DFT results

Crystal  Case  Method  Remark  Result
Ag diffusion in the Ir bulk  -  DFT (PBEsol)  the same calculation in r2SCAN missed its lab check  substitutional Ag energy relative to the most stable Ag site there 0.00 eV; energy of the Ag_Ir–v_Ir pair above the most favourable Ag configuration there 1.69 eV
rock-salt ZnO with 12.5% La substitution and 6.25% compensating cation vacancies (both per cation site)  stress-free, one quasi-random Zn39La6O48 cell  HSE06 on r²SCAN+rVV10 geometries  not checked against measurements  valence-band-edge shift from the wurtzite phase, referenced to the anions -0.06 eV; E_CBM − E_CBM(wurtzite), aligned at the anions 0.22 eV
GaAs (110) surface, OH:Ga = 1:1 and H:As = 1:1 in the top layer, OH on Ga and H on As  reaction O-H* + Si2Cl6 → O-Si(SiCl3)Cl2* + HCl (first ligand exchange; SiCl3 = trichlorosilyl), 1.35 nm² cell  ωB97M-V//r²SCAN+rVV10  r2SCAN+rVV10 missed its lab check on barriers; a lower path may exist  Ea from the adsorbed state 0.24 eV; ΔETS with reactants at infinite separation as reference -0.55 eV; ΔE‡_rev (adsorbed products) 0.63 eV; effective energy barrier including the desorption step (largest climb from any state to any later state) 0.24 eV
amorphous indium gallium zinc oxide with an atomic ratio of In:Ga:Zn = 2:1:3  Zn atom (bonded to 4 O at 1.91 to 2.16 Å), defect-free, quenched sample 7  DFT (r2SCAN)  such values missed their lab check; a learned potential made the glass; the sign means little, as η is near 1  electric quadrupole interaction constant C_Q(⁶⁷Zn) -13.6 MHz; η (EFG) 0.92
amorphous GeSe  one H2O molecule, at one cell's bottleneck, centred 2.62 Å from the nearest atom of the undisturbed glass, closest contact H to Se 2.33 Å  r²SCAN on r²SCAN+rVV10 geometries  not checked against measurements; a learned potential made the glass  energy barrier for permeation from the gas phase to the highest saddle point on the most favourable path through the glass 0.24 eV; overall diffusion barrier along the optimal minimum-energy path (MEP) through the glass, referenced to the lowest-energy site 0.71 eV
β-phase Si3N4(0001) at coverages of 6.0 NH2 nm⁻² and 6.0 NH nm⁻²  reaction N-H* + ZrCp(NMe2)3 → N-Zr(NMe2)3* + CpH (first ligand exchange), 1.50 nm² cell  HSE06-D3(BJ)//r²SCAN+rVV10 with a ωB97M-V cluster correction  r2SCAN+rVV10 missed its lab check on barriers; a higher saddle may lie on the way  activation energy Ea measured from the adsorbed state 2.29 eV; saddle-point energy relative to the reactant asymptote 1.45 eV; ΔE‡_rev (adsorbed products → TS) 1.24 eV; overall Ea (max. rise from any state to a later state, incl. desorption) 2.29 eV
H3O⁺-assisted cleavage of the Si-H bond of SiF3-H by HF in aqueous solution  3 further explicit waters, etchant at 1 mol/L, its parts already together, associative path  PBE0-D3(BJ)/SMD//B3LYP-D4  this method missed its lab check; the change with temperature is unreliable  base-10 logarithm of the per-bond Eyring rate in s⁻¹ at 80 °C and a pre-associated etchant concentration of 1 mol L⁻¹ -0.4
WSe2 (2H polytype, P63/mmc) containing 6.7×10²⁰ C atoms per cm³ on 2.08% of its Se lattice sites  bulk layered crystal, periodic array of neutral dopants, at the undoped r2SCAN+rVV10 lattice, no spin-orbit coupling  LAK on r²SCAN+rVV10 geometries  not checked against measurements  ΔE_CBM (doped minus undoped, host cores aligned) 0.079 eV; unfolded spectral weight of the conduction band minimum 89 %; projection of the CBM state onto C 0.3 %